{"formula": "ordered AlSe0.5S0.5", "sg": "P2/m, #10", "xc": "HSE06", "calculated min. direct gap [eV]": 2.63}